LAK on r2SCAN geometries run on amorphous InGaZnO4 (cooled at 3 K/ps), Zn atom (bonded to 4 O; 3.52 Å from the defect) at interstitial H (charge -1; as H on metal; nearest metals Zn at 1.6 Å, Zn at 1.8 Å, Ga at 3.0 Å, Zn at 3.4 Å and Zn at 3.4 Å) (remark: such values missed their lab check; a learned potential made the glass; usually not the lowest form at this charge; includes a lasting rearrangement of the glass) finished: zinc-67 quadrupolar coupling C_Q = -23.9 MHz